{"compound": "amorphous WO3 surface bearing 4.1 OH groups per square nanometer, a model of the native oxide on W metal", "system": "reaction O-H* + MoO2Cl2 → O-MoO2Cl* + HCl at a full inhibitor layer of bis(dimethylamino)dimethylsilane (bound by SiMe2(NMe2)2 + 2 H* → SiC4H13N* + C2H7N; 2.0 per nm²), less one molecule per cell,, 1.46 nm² cell, gas at 10 Pa", "method": "transition-state theory on optB88-vdW//r²SCAN+rVV10", "remark": "not checked against measurements; from a constrained structure, not a true saddle; one patch of a glass that a learned potential made; with estimated vibrations", "log10 of the net rate per site in s⁻¹ at 250 °C, for this reaction in the absence of competing ones": 4.2, "log10 of the net rate per site in s⁻¹ at 400 °C, for this reaction in the absence of competing ones": 4.1, "log10 of the net rate per site in s⁻¹ at 550 °C, for this reaction in the absence of competing ones": 4.0}
{"compound": "the gas-phase dissociative ionization e⁻ + Nb(NEt2)2 → Nb(NEt2) + NEt2⁺ (rearranged) + 2 e⁻", "method": "r²SCAN-D4//ωB97X-D3(BJ)", "remark": "not checked against measurements", "thermochemical threshold E_th(0 K) [eV]": 8.72}
{"compound": "RhHfGe", "space_group": "P-62m", "system": "r2SCAN structure", "method": "r²SCAN + Boltzmann transport with a constant mean free path", "remark": "this method missed its lab check", "ordinary Hall coefficient for B ∥ a and ω_cτ ≪ 1 at 295 K (R_H < 0 for electrons) [×10⁻¹⁰ m³/C]": 2.09, "normal Hall coefficient at 295 K in a weak magnetic field parallel to c (negative for n-type conduction) [×10⁻¹⁰ m³/C]": 7.13, "ordinary Hall effect (OHE) coefficient averaged over orientations at 295 K (weak field, negative for electrons) [×10⁻¹⁰ m³/C]": 3.77}
{"compound": "hydroxyl-terminated α-Al2O3(0001), 15.3 bridging OH per nm²", "system": "reaction O-H* + HfCl4 → O-HfCl3* + HCl (first ligand exchange), 1.37 nm² cell", "method": "rev-vdW-DF2//r²SCAN+rVV10", "remark": "not checked against measurements", "adsorption energy before reaction (negative if bound) [eV]": -2.35, "reaction energy from separated reactants to separated products, best site found [eV]": -1.69}
{"compound": "reaction Mo((CH3)3CN)2(N(CH3)2)2(g) + 6 H2O2(g) → Mo(s) + 12 CO(g) + 21 H2(g) + 2 N2(g)", "method": "RPBE//rev-vdW-DF2", "remark": "this method missed its lab check, putting depositions too far uphill", "ΔE_rxn (electronic) [eV]": 1.90, "ΔG at 200 °C with each gas at 1 bar [eV]": -20.87, "ΔG at 300 °C with each gas at 1 bar [eV]": -24.58, "ΔG at 400 °C with each gas at 1 bar [eV]": -28.32}
{"compound": "anatase phase of TiO2", "system": "(112) film at +0.5% biaxial strain, space group C2/c, the ideal anatase cell's axes a ≤ b, single domain at 0 K and fixed strain", "method": "DFT-LDA", "remark": "the same calculation in r2SCAN+rVV10 missed its lab check", "orientationally averaged static dielectric constant": 45.4, "static dielectric constant ε_s normal to the film plane": 46.0, "static dielectric constant ε_0 in the a direction": 54.2, "static permittivity ε_b": 54.2, "ε_c(0)": 27.8}
{"compound": "the reaction CH3CH2OH* → CH3CHOH* + H* on Rh(111) precovered with 6.0 Cl per nm²", "system": "1.01 nm² cell", "method": "rev-vdW-DF2", "remark": "not checked against measurements", "reaction energy at infinite separation of the adsorbed species [eV]": 0.26}
{"compound": "monoclinic (P21/c) ZrO2 with Gd on 6.25% of the cation sites and Nb on 6.25% of the cation sites", "system": "stress-free, one quasi-random Zr28Gd2Nb2O64 cell", "method": "DFT-LDA", "remark": "not checked against measurements", "ε_∞ (mean)": 5.37}